Simulation summary

crystal	system	theory	O-Ga distance at the transition state (a bond that the reaction forms) [Å]	H-As distance at the transition state (a bond that the reaction forms) [Å]	O-H distance at the transition state (a bond that the reaction breaks) [Å]	lower bound on the transition state's imaginary frequency [cm-1]
GaAs(001)-β2(2×4), clean	reaction H2O(g) → OH* + H* (dissociative adsorption; OH goes to the Ga atom and H to the As atom) at a threefold atom at the trench's edge and the dimer atom that it bears (bare Ga and bare As), periodic surface cell, 2.55 nm²	r2SCAN+rVV10	1.91	1.68	1.48	1016